Computed values

Crystal; Symmetry; Method; Remark; Result
triclinic Tl₂Mn(H₂P₂O₇)₂·2H₂O; P1̄, No. 2; r2SCAN+U; the magnetic order is undecided; magnetic moment 0.2 Bohr magnetons per atom
orthorhombic Cs₂Pt₃S₄; Fmmm, No. 69; r2SCAN+rVV10; -; "calculated density 6.89 g/cm3; decomposition energy (negative if stable) -18 meV/atom; E_coh 4.46 eV/atom"
orthorhombic LiVPO₄; Cmcm, No. 63; r2SCAN+U; -; "largest site-resolved magnetic moment 2.26 μ_B; μ_0M_s 0.00 T; energetic preference for ferromagnetism over the lowest-lying alternative ordering -85 meV per magnetic atom"
monoclinic NiP₂; -; mBJ; -; theoretical mBJ band gap indirectness (E_dir − Eg) 0.06 eV